Calculated properties

HgBa2 in No. 139 was studied in Eliashberg theory (on r2SCAN's linear response, with PBEsol's spin-orbit correction), where its γ (r2SCAN, with SOC correction if any) equals 8.85 mJ/(mol K²), its anisotropic Eliashberg Tc with the r2SCAN functional (incl. SOC correction, if any) equals 0.0 K, its dimensionless e-ph coupling constant equals 0.36, its Tc (isotropic Migdal–Eliashberg) equals 0.0 K, its product λ⟨ω²⟩ of EPC constant and mean square phonon frequency in r2SCAN, with any SOC correction equals 16 meV² and its ω_log (r2SCAN, with any SOC correction) equals 5.8 meV.